Computed values

## Ga7AlSb8 (#216)
r²SCAN+rVV10 results
incompressibility: 56 GPa

## ZnV2O6 (#68)
r²SCAN+rVV10 results
formation energy: -2.26 eV/atom

## Bi2Se2S (#166)
the study of doping limits (r²SCAN+rVV10, against HSE06's band edges) results
Fermi-level limit for hole doping, measured upward from the top of the valence band: -0.10 eV
CBM energy minus n-type Fermi-level pinning energy: -0.37 eV

## Li3Ba5Ag2Te5F5 (P2/c), O on F's site
the study of a defect (r²SCAN, against HSE06's band edges) results
mid-gap defect formation energy in the most favourable chemical-potential limit: -0.38 eV

## Ta19Pt3Zn8 (#8)
r2SCAN results
incompressibility: 197 GPa

## KHf8C2N8 (#10)
r2SCAN results
ρ: 10.00 g/cm3
energy relative to the most stable decomposition products: 42 meV per atom
cohesive energy (E_coh): 7.20 eV/atom
DOS(EF): 0.08 per eV per atom

## GeSi2O6 (#136)
r²SCAN+rVV10 results
electron DOS mass: 0.43 m_0
DOS effective mass md* for holes: 1.31 m_0
minimum energy separation to the next conduction band for states near the CBM: 0.91 eV
m*e along the lightest axis: 0.39 m_0
electron effective mass in the heaviest direction: 0.47 m_0
energy of the lowest opposite-spin conduction state above the conduction band minimum: 0.00 eV

## SrSn2Se5(001) surface (#63)
r²SCAN+rVV10 results
surface energy per unit area: 0.37 J/m²

## NaTlCu12Al16Th2O48 (#196)
r2SCAN results
incompressibility: 229 GPa

## Zr2W3Re (P63/mmc), (11-22) surface
r2SCAN results
work function: 4.03 eV

## CoPdO2 (#12)
r²SCAN+U results
formation energy: -0.84 eV/atom

## La2NiTiO6(112) surface (#14)
r2SCAN results
remark: perhaps lowered by a distortion
surface energy per unit area: 1.20 J/m²

## NbTe2 (Cmcm)
optB86b-vdW, with faces that a learned potential relaxed and DFT didn't results
5 nm particle formation energy from slabs optimized with a machine learning potential rather than DFT: -0.284 eV/atom

## YHf2N3 (#164), H in an interstitial position
r2SCAN results
binding energy for single-H insertion: -0.88 eV
volume change on inserting one H atom: 3.4 Å³
change in total magnetic moment of the cell on adding one H atom: 0.00 μ_B

## Sc2ZrC2 (#166)
r²SCAN+rVV10 results
formation energy: -0.74 eV/atom

## LiCuO2 (I41/amd), (001) surface
r²SCAN+U+rVV10 results
E_vac − E_VBM: 6.60 eV